Relaxed structures from a DFT study of interstitial Li at the C core of the 30° Shockley partial in SiC (F-43m)

They can include metastable forms and reference structures, such as a clean host or a free molecule. Learned potentials proposed many of the starting structures, and made any amorphous part.

The defect in the dipole's cell (C288LiSi288, charge -1), relaxed in r2SCAN:
577
Lattice="16.4965 -15.1155 0.7512 15.6266 15.1155 -0.6638 0 0 12.3218" pbc="T T T"
C 9.607 7.223 -0.275
Si 20.344 5.349 -0.164
C 20.325 7.226 -0.168
Si 11.404 7.848 -0.189
Si 22.096 7.862 -0.223
C 11.42 9.744 -0.167
C 16.862 2.197 -0.056
Si 13.278 2.82 -0.096
Si 18.622 2.832 -0.079
C 13.226 4.707 -0.144
C 18.577 4.715 -0.123
Si 15.006 5.335 -0.122
C 14.988 7.222 -0.131
Si 16.769 7.85 -0.125
C 16.77 9.734 -0.099
Si 13.216 10.367 -0.105
Si 18.549 10.361 -0.115
C 18.561 12.243 -0.059
Si 11.692 0.289 0.038
Si 16.949 0.311 0.03
C 13.258 12.258 -0.033
Si 15.055 12.896 -0.012
C 10 -0.384 0.12
Si 10.003 -2.276 0.229
Si 20.634 -2.188 0.179
C 22.519 -5.334 0.318
C 24.32 -2.762 0.334
Si 8.263 -4.822 0.369
Si 24.314 -4.683 0.388
C 8.281 -3.002 0.363
C 6.467 -5.391 0.46
Si 4.705 -2.25 0.575
Si 26.147 -2.175 0.655
C 4.71 -0.362 0.742
Si 3.024 0.309 0.775
C 31.653 -0.323 0.85
Si 29.911 0.317 0.901
C 3.229 2.204 0.922
C 26.299 -0.286 0.957
Si 5.059 2.797 0.992
Si 26.522 2.894 1.141
C 5.098 4.7 1.061
C 26.545 4.764 1.175
Si 6.904 5.309 1.188
Si 8.708 7.868 1.24
C 7.372 -0.508 1.268
C 8.792 2.135 1.31
C 24.75 2.348 1.26
C 10.528 4.697 1.324
Si 22.997 5.389 1.289
C 22.987 7.252 1.298
Si 10.572 2.801 1.381
Si 21.274 2.847 1.403
C 15.908 4.711 1.426
C 21.238 4.728 1.367
Si 12.316 5.33 1.38
Si 17.682 5.341 1.418
C 12.305 7.222 1.365
C 17.661 7.223 1.41
Si 14.093 7.849 1.407
Si 19.437 7.853 1.383
C 14.102 9.739 1.435
C 19.433 9.731 1.405
C 23.088 -0.31 1.493
C 14.191 2.195 1.468
C 19.519 2.205 1.466
Si 15.958 2.826 1.471
Si 15.889 10.367 1.452
C 15.92 12.256 1.514
Si 17.705 12.893 1.506
C 12.561 -0.33 1.606
C 17.852 -0.318 1.586
Si 9.013 0.252 1.566
Si 14.3 0.308 1.577
Si 19.604 0.321 1.553
Si 24.726 0.53 1.595
C 14.391 -12.902 1.697
Si 16.175 -12.271 1.678
C 16.227 -10.381 1.734
Si 18.014 -9.754 1.747
Si 16.222 -4.72 1.74
C 16.18 -2.835 1.69
Si 12.625 -2.216 1.701
Si 17.946 -2.203 1.685
Si 12.69 -9.737 1.784
C 12.693 -7.858 1.802
C 18.031 -7.863 1.767
Si 14.466 -7.232 1.769
Si 19.819 -7.24 1.803
C 14.451 -5.349 1.756
C 19.812 -5.348 1.782
Si 10.898 -4.746 1.813
Si 21.598 -4.713 1.829
C 10.881 -2.869 1.771
C 21.558 -2.824 1.764
Si 23.334 -2.159 1.786
C 23.415 -7.891 1.916
Si 9.144 -7.259 1.893
C 9.142 -5.407 1.898
Si 7.376 -2.313 1.854
C 25.218 -5.334 1.964
Si 5.584 -4.761 2.021
Si 27.024 -4.73 2.113
C 5.594 -2.893 2.058
C 27.061 -2.836 2.19
Si 5.821 0.238 2.212
Si 28.878 -2.218 2.267
C 2.136 -0.328 2.283
Si 0.41 0.315 2.33
C 29.019 -0.324 2.422
Si 27.29 0.323 2.509
C 5.993 2.141 2.519
C 27.374 2.223 2.651
Si 25.661 5.391 2.739
Si 7.825 2.735 2.782
Si 23.891 2.951 2.829
C 7.815 4.662 2.758
C 23.878 4.802 2.82
Si 9.609 5.317 2.838
C 9.609 7.227 2.806
C 22.165 2.226 2.944
C 13.226 4.708 2.936
Si 20.346 5.352 2.916
C 14.99 7.223 2.949
C 20.327 7.23 2.911
Si 11.405 7.852 2.892
Si 22.099 7.87 2.856
C 11.419 9.749 2.914
Si 22.225 0.333 3.043
C 11.5 2.185 2.958
C 16.861 2.198 3.024
Si 13.274 2.819 2.987
Si 18.622 2.833 3.001
C 18.578 4.716 2.957
Si 15.007 5.336 2.959
Si 16.771 7.852 2.955
C 16.775 9.738 2.98
Si 13.215 10.37 2.978
Si 18.558 10.369 2.962
C 18.584 12.253 3.011
C 15.196 -0.32 3.132
C 20.49 -0.31 3.12
Si 11.619 0.296 3.111
Si 16.948 0.312 3.112
C 13.254 12.262 3.051
Si 15.052 12.896 3.072
C 17.046 -12.903 3.205
Si 18.848 -12.276 3.22
C 13.516 -2.839 3.249
C 18.858 -2.833 3.25
Si 15.274 -2.206 3.218
C 9.877 -0.349 3.155
Si 13.524 -12.266 3.257
C 13.566 -10.377 3.308
C 18.901 -10.383 3.285
Si 20.702 -9.773 3.342
Si 15.345 -9.749 3.285
C 15.356 -7.862 3.304
Si 17.136 -7.235 3.304
C 11.788 -5.356 3.348
C 17.124 -5.348 3.289
Si 13.553 -4.721 3.297
Si 18.903 -4.72 3.305
Si 9.962 -2.23 3.296
Si 20.631 -2.194 3.265
C 10.032 -7.861 3.42
C 20.722 -7.871 3.355
Si 11.803 -7.232 3.356
Si 22.517 -7.244 3.429
C 22.522 -5.332 3.397
Si 8.243 -4.758 3.438
C 8.232 -2.899 3.407
C 24.329 -2.752 3.411
C 6.466 -5.38 3.537
Si 24.317 -4.681 3.466
Si 4.745 -2.225 3.635
Si 26.176 -2.187 3.733
C 4.809 -0.339 3.723
Si 3.085 0.305 3.811
C 31.64 -0.324 3.941
Si 29.897 0.316 3.995
Si 24.772 0.529 3.96
C 3.242 2.203 3.993
C 26.414 -0.319 4.051
Si 5.073 2.791 4.058
C 5.103 4.7 4.133
Si 26.536 2.903 4.226
C 24.78 2.343 4.346
C 26.551 4.771 4.255
Si 6.908 5.31 4.261
Si 8.708 7.869 4.319
C 8.785 2.153 4.388
C 10.529 4.701 4.405
C 21.237 4.733 4.448
Si 22.995 5.399 4.378
C 12.307 7.224 4.444
C 22.984 7.264 4.383
C 14.188 2.195 4.549
C 19.516 2.207 4.547
Si 10.563 2.803 4.462
Si 21.27 2.851 4.486
C 15.908 4.711 4.507
Si 12.316 5.332 4.46
Si 17.682 5.341 4.498
C 17.661 7.224 4.49
Si 14.095 7.851 4.486
Si 19.437 7.856 4.463
C 14.107 9.74 4.514
C 19.433 9.732 4.485
Si 15.895 10.37 4.531
C 23.197 -0.273 4.598
Si 14.277 0.308 4.65
Si 19.592 0.321 4.641
Si 15.956 2.825 4.552
C 15.932 12.258 4.591
Si 17.723 12.896 4.577
C 12.524 -0.324 4.675
C 17.843 -0.318 4.668
Si 8.928 0.263 4.671
C 14.388 -12.903 4.779
Si 16.175 -12.272 4.759
C 16.227 -10.381 4.816
Si 18.015 -9.754 4.827
C 18.033 -7.862 4.847
Si 14.467 -7.23 4.85
C 14.451 -5.348 4.837
Si 16.222 -4.72 4.821
C 10.851 -2.845 4.843
C 16.177 -2.835 4.771
C 21.575 -2.81 4.844
Si 12.603 -2.208 4.777
Si 17.943 -2.203 4.767
C 7.329 -0.466 4.786
Si 12.694 -9.733 4.865
C 12.695 -7.855 4.883
Si 19.822 -7.239 4.881
C 19.817 -5.344 4.861
Si 10.885 -4.723 4.89
Si 21.605 -4.706 4.909
Si 23.363 -2.141 4.874
C 23.416 -7.889 4.995
Si 9.134 -7.23 4.972
C 9.121 -5.362 4.975
C 25.218 -5.332 5.045
Si 7.347 -2.241 4.974
Si 5.581 -4.75 5.1
C 5.585 -2.892 5.138
Si 27.023 -4.729 5.199
C 27.058 -2.836 5.284
C 2.177 -0.324 5.34
Si 5.793 0.264 5.283
Si 28.874 -2.212 5.356
Si 0.437 0.313 5.398
C 28.997 -0.317 5.525
Si 27.245 0.336 5.608
C 5.973 2.165 5.606
C 27.374 2.229 5.736
Si 7.812 2.741 5.848
C 7.812 4.67 5.84
Si 25.657 5.393 5.815
Si 23.896 2.911 5.897
C 23.882 4.782 5.894
Si 9.608 5.319 5.916
C 9.61 7.229 5.886
Si 22.096 7.881 5.938
C 11.502 2.189 6.038
C 22.162 2.227 6.018
C 13.227 4.71 6.017
C 18.577 4.717 6.039
Si 15.007 5.337 6.039
Si 20.345 5.355 5.997
C 14.991 7.225 6.03
C 20.326 7.234 5.993
Si 11.407 7.852 5.971
Si 16.772 7.854 6.035
C 11.424 9.747 5.994
Si 18.558 10.369 6.043
Si 22.259 0.345 6.105
C 16.859 2.198 6.105
Si 13.272 2.82 6.067
Si 18.621 2.833 6.082
C 16.776 9.739 6.061
Si 13.22 10.37 6.056
C 13.265 12.26 6.128
C 18.584 12.253 6.096
Si 15.065 12.897 6.149
C 15.184 -0.32 6.207
C 20.506 -0.304 6.183
Si 11.608 0.299 6.202
Si 16.94 0.311 6.19
C 17.055 -12.905 6.282
Si 13.524 -12.266 6.341
Si 18.857 -12.279 6.292
C 13.507 -2.837 6.323
C 18.861 -2.832 6.327
Si 15.267 -2.205 6.295
Si 20.634 -2.188 6.34
C 9.877 -0.332 6.266
C 13.568 -10.377 6.388
C 18.905 -10.385 6.363
Si 20.705 -9.773 6.415
Si 15.347 -9.75 6.365
C 15.358 -7.862 6.384
C 20.723 -7.871 6.434
Si 11.8 -7.227 6.432
Si 17.138 -7.235 6.384
C 11.782 -5.35 6.421
C 17.126 -5.348 6.368
Si 13.549 -4.719 6.374
Si 18.905 -4.72 6.384
Si 9.945 -2.211 6.387
C 10.026 -7.851 6.494
Si 22.516 -7.242 6.506
C 22.52 -5.333 6.477
Si 8.23 -4.728 6.537
Si 24.315 -4.683 6.548
C 8.208 -2.871 6.533
C 24.321 -2.761 6.495
C 6.461 -5.369 6.622
Si 4.744 -2.233 6.71
Si 26.148 -2.175 6.816
C 4.795 -0.344 6.793
Si 3.081 0.307 6.892
C 31.669 -0.323 7.014
C 26.3 -0.286 7.119
Si 29.921 0.316 7.064
C 3.242 2.205 7.076
Si 5.067 2.809 7.133
C 5.101 4.711 7.217
Si 26.522 2.896 7.3
C 26.546 4.766 7.332
Si 6.903 5.326 7.333
C 24.751 2.349 7.42
Si 22.997 5.396 7.45
Si 8.71 7.873 7.399
C 8.784 2.158 7.462
Si 10.567 2.802 7.536
C 10.529 4.701 7.486
C 21.238 4.732 7.528
Si 12.317 5.332 7.54
C 12.307 7.225 7.526
C 22.985 7.263 7.459
Si 19.437 7.858 7.545
C 14.187 2.195 7.63
C 19.519 2.206 7.626
Si 15.955 2.825 7.633
Si 21.274 2.85 7.563
C 15.908 4.711 7.588
Si 17.681 5.342 7.579
C 17.662 7.226 7.571
Si 14.096 7.851 7.567
C 14.107 9.742 7.596
C 19.434 9.737 7.569
Si 15.896 10.371 7.612
C 17.851 -0.318 7.742
C 23.088 -0.31 7.653
Si 14.281 0.307 7.731
Si 19.603 0.321 7.711
C 15.934 12.26 7.674
Si 17.727 12.896 7.662
Si 16.181 -12.273 7.837
C 16.178 -2.835 7.847
Si 17.945 -2.203 7.843
C 12.531 -0.327 7.759
Si 8.921 0.265 7.795
Si 24.726 0.53 7.755
C 14.396 -12.903 7.858
C 16.23 -10.382 7.895
Si 18.018 -9.756 7.905
Si 12.691 -9.736 7.942
C 18.033 -7.865 7.927
Si 14.467 -7.231 7.927
C 14.45 -5.348 7.912
C 19.813 -5.348 7.942
Si 16.222 -4.72 7.899
C 10.852 -2.85 7.924
C 21.558 -2.824 7.925
Si 12.604 -2.21 7.856
Si 23.334 -2.159 7.947
C 12.694 -7.857 7.958
Si 19.821 -7.241 7.961
Si 10.885 -4.726 7.969
Si 21.599 -4.713 7.989
C 23.416 -7.881 8.075
Si 9.135 -7.23 8.051
C 9.121 -5.361 8.059
C 25.22 -5.33 8.125
Si 7.351 -2.221 8.136
Si 5.582 -4.743 8.185
C 5.586 -2.876 8.232
Si 27.026 -4.727 8.274
C 7.35 -0.421 8.276
Si 5.717 0.243 8.319
C 27.064 -2.834 8.351
Si 28.882 -2.217 8.427
C 2.195 -0.323 8.435
Si 0.444 0.313 8.486
C 29.023 -0.323 8.582
Si 27.293 0.323 8.669
C 5.967 2.174 8.69
C 27.376 2.223 8.809
Si 7.827 2.81 8.883
C 7.813 4.695 8.919
Si 25.661 5.39 8.892
Si 23.891 2.951 8.988
C 23.878 4.802 8.978
Si 9.615 5.327 8.996
C 9.611 7.232 8.968
Si 22.098 7.873 9.018
C 11.495 2.177 9.12
C 22.165 2.226 9.103
Si 13.271 2.817 9.148
C 13.224 4.706 9.098
C 18.578 4.717 9.118
Si 15.006 5.335 9.12
Si 20.346 5.353 9.076
C 14.989 7.223 9.111
C 20.326 7.232 9.073
Si 11.406 7.854 9.052
Si 16.771 7.853 9.116
C 16.776 9.74 9.143
C 11.421 9.751 9.075
Si 13.217 10.371 9.138
Si 18.558 10.37 9.126
Si 22.225 0.333 9.203
C 16.862 2.198 9.184
Si 18.622 2.833 9.161
C 13.258 12.263 9.211
C 18.587 12.259 9.184
Si 15.058 12.897 9.23
C 15.198 -0.321 9.282
C 20.489 -0.31 9.279
Si 11.633 0.287 9.292
Si 16.949 0.311 9.267
C 17.055 -12.905 9.364
Si 13.527 -12.266 9.416
Si 18.853 -12.279 9.374
C 18.905 -10.385 9.445
Si 15.347 -9.75 9.444
C 17.124 -5.348 9.448
C 13.516 -2.841 9.399
C 18.858 -2.834 9.409
Si 15.274 -2.206 9.372
Si 20.631 -2.194 9.425
C 9.902 -0.363 9.381
C 13.567 -10.377 9.466
Si 20.703 -9.767 9.498
C 15.357 -7.862 9.463
C 20.722 -7.868 9.516
Si 11.803 -7.233 9.508
Si 17.137 -7.236 9.463
C 11.789 -5.358 9.496
Si 13.553 -4.723 9.451
Si 18.904 -4.721 9.464
Si 9.969 -2.237 9.478
C 10.032 -7.862 9.566
Si 22.517 -7.241 9.59
C 22.522 -5.331 9.559
Si 8.239 -4.752 9.63
Si 24.318 -4.679 9.627
C 24.33 -2.751 9.572
C 6.463 -5.374 9.705
C 8.224 -2.887 9.654
Si 4.748 -2.228 9.808
Si 26.177 -2.187 9.893
C 4.848 -0.327 9.941
Si 3.097 0.308 10.001
Li 7.063 0.882 10.017
C 31.653 -0.322 10.094
Si 24.771 0.528 10.119
C 26.414 -0.319 10.21
Si 29.904 0.316 10.151
C 3.236 2.206 10.16
Si 5.045 2.819 10.221
C 5.099 4.713 10.301
Si 26.536 2.902 10.384
C 26.551 4.769 10.411
Si 6.902 5.319 10.429
C 24.78 2.342 10.505
Si 22.995 5.393 10.538
C 22.986 7.255 10.541
Si 8.708 7.871 10.481
C 8.746 2.104 10.559
Si 10.557 2.781 10.619
Si 21.27 2.848 10.647
C 10.516 4.684 10.567
C 21.236 4.73 10.608
Si 12.312 5.323 10.621
C 12.302 7.218 10.605
Si 14.092 7.847 10.647
Si 19.435 7.852 10.625
C 14.193 2.194 10.709
C 19.516 2.206 10.707
Si 15.959 2.826 10.712
C 15.909 4.711 10.668
Si 17.682 5.341 10.659
C 17.66 7.223 10.652
C 14.104 9.737 10.675
C 19.43 9.73 10.651
Si 15.891 10.367 10.692
Si 17.713 12.895 10.743
C 12.57 -0.332 10.834
C 17.844 -0.318 10.826
C 23.196 -0.274 10.759
Si 14.305 0.307 10.808
Si 19.593 0.321 10.801
C 15.926 12.257 10.753
C 14.39 -12.903 10.938
Si 16.177 -12.272 10.918
C 16.178 -2.835 10.928
Si 12.626 -2.218 10.935
Si 17.943 -2.204 10.925
C 16.228 -10.381 10.975
Si 18.016 -9.754 10.987
Si 12.694 -9.735 11.022
C 12.695 -7.857 11.039
C 18.033 -7.863 11.008
Si 14.467 -7.231 11.008
Si 19.822 -7.238 11.043
C 14.451 -5.349 10.994
C 19.816 -5.344 11.023
Si 10.899 -4.748 11.046
Si 16.222 -4.72 10.98
C 10.881 -2.873 11.002
C 21.575 -2.81 11.005
Si 23.363 -2.141 11.034
Si 9.026 0.199 10.97
Si 9.144 -7.259 11.125
C 9.141 -5.407 11.127
Si 21.604 -4.706 11.07
C 23.415 -7.886 11.159
C 25.218 -5.332 11.206
Si 5.578 -4.764 11.269
C 5.577 -2.895 11.324
Si 7.353 -2.311 11.258
Si 27.023 -4.729 11.359
C 27.057 -2.836 11.444
Si 28.873 -2.211 11.515
C 2.169 -0.324 11.512
Si 5.637 0.236 11.628
Si 0.429 0.314 11.561
C 28.997 -0.316 11.681
C 7.337 -0.493 11.816
Si 27.244 0.336 11.767
C 5.946 2.147 11.766
C 27.373 2.23 11.895
Si 7.806 2.74 12.039
C 7.806 4.659 12.003
Si 25.66 5.381 11.975
Si 23.896 2.907 12.057
C 23.882 4.776 12.054
Si 9.605 5.313 12.08
C 11.504 2.177 12.198
C 22.161 2.225 12.179
C 20.505 -0.304 12.344
Si 22.258 0.344 12.266
C 17.05 -12.904 12.445
C 15.199 -0.321 12.371
Si 13.523 -12.266 12.5
Si 18.849 -12.276 12.461
C 13.566 -10.376 12.548
C 18.902 -10.384 12.526
Si 15.345 -9.749 12.525
C 15.356 -7.862 12.545
Si 17.136 -7.235 12.544
C 17.124 -5.347 12.529
Si 13.555 -4.725 12.535
Si 18.904 -4.719 12.545
C 13.52 -2.842 12.486
C 18.86 -2.831 12.488
Si 15.277 -2.206 12.457
Si 20.701 -9.77 12.585
C 20.721 -7.87 12.598
Si 11.803 -7.238 12.593
C 11.791 -5.363 12.583
C 10.032 -7.87 12.653
Si 22.515 -7.243 12.672
